## FeAgO₄ (I4̄, No. 82), (100) plane strained biaxially by +1.6%
r2SCAN results
remark: doubtful
spin polarization near the Fermi level: 64.80 %

## Mn₅Pt₄Au (P4/mmm, No. 123)
PBEsol results
remark: not the ground state; doubtful
spin polarization near the Fermi level: -25.68 %

## Ba3Co2O6 (I4/mmm)
PBEsol results
spin polarization near the Fermi level: -62.24 %
max. atomic spin moment ms: 2.235 Bohr magnetons

## MnWP₂ (P6₃/mmc, No. 194)
r²SCAN-L results
remark: doubtful
spin polarization near the Fermi level: -23.10 %